Calculated properties

| formula | space group | case | theory | adsorption energy of the undissociated CH4 molecule with the r²SCAN meta-GGA [eV] |
|---|---|---|---|---|
| Ga13In2Ni12Hf | I-4m2 | (101) surface | r2SCAN | -0.15 |
| SrCa2SiO5 | R3m | (11-20) surface | r2SCAN | -0.27 |
| Bi3Th5 | P63/mcm | (0001) surface | r2SCAN | -0.14 |
| Ru3Y5 | P63/mcm | (0001) surface | r2SCAN | -0.20 |
| Ir3Y5 | P4/ncc | (211) surface | r2SCAN | -0.25 |
| Ga8ZnNi10Hf | I4/m | (312) surface | r2SCAN | -0.33 |
| InIrSm | P63mc | (0001) surface | r2SCAN | -0.13 |
| NiVTa | Cmcm | (010) surface | r2SCAN | -0.18 |
| DyMgCu4 | F-43m | (311) surface | r2SCAN | -0.20 |
| Ru2NiLa4Si | Pm | (001) surface | r2SCAN | -0.13 |
| AlB2-type yttrium diboride | - | (10-11) surface | r2SCAN | -0.16 |
| Ni3Pr3Sb4 | I-43d | (110) surface | r2SCAN | -0.27 |
| Pd3Se | Cmcm | (001) surface | r2SCAN | -0.31 |
| WV12Ta6TiS38 | P1 | (011) surface | r2SCAN | -0.21 |
| NiY2Lu | Pnma | (010) surface | r2SCAN | -0.15 |
| NbYN2 | Pnma | (111) surface | r2SCAN | -0.20 |